Task: estimate the PBEsol result for Zr3CuAl3Sn2 (space group P-62m).
Answer: formation energy from the elements -0.47 eV/atom